Computed values

Q: What does LDA give for a (100) slab of CaNi₂P₄ (space group Fddd, no. 70) (6.4 Å thick film)?
A: The density of states within about 0.2 eV of the Fermi energy is 0.498 states/eV per atom.

Task: estimate the HSE12 result for the (11-20) surface of MgNi4P2 (space group R-3m) (9.4 Å film).
Answer: density of states within about 0.2 eV of the Fermi energy 0.307 states/eV per atom

Q: What does HSE06 give for a (010) slab of TaNbMoP₃ (space group Cm, no. 8) (4.9 Å thick film)?
A: The density of states within about 0.2 eV of the Fermi energy is 0.283 states/eV per atom.

Task: estimate the HSE06 result for a (100) slab of CuGe₂As₃ (space group Imm2, no. 44) (5.9 Å thick film).
Answer: density of states within about 0.2 eV of the Fermi energy 0.309 states/eV per atom

Q: What does LDA give for YRuSb2 (space group P4/nmm)?
A: The density of states within about 0.2 eV of the Fermi energy is 0.414 states/eV per atom.

Q: What does PBEsol give for the (100) surface of WAg (space group Cmme) (9.4 Å film)?
A: The density of states within about 0.2 eV of the Fermi energy is 0.616 states/eV per atom.

Task: estimate the HSE06 result for the (100) surface of Sr2TaO4 (space group I4/mmm) (8.0 Å film).
Answer: density of states within about 0.2 eV of the Fermi energy 0.315 states/eV per atom

Task: estimate the PBEsol result for a (110) slab of ordered Zr₀.₅Ti₀.₅Pd (space group P4/mmm, no. 123) (6.5 Å thick film).
Answer: density of states within about 0.2 eV of the Fermi energy 1.022 states/eV per atom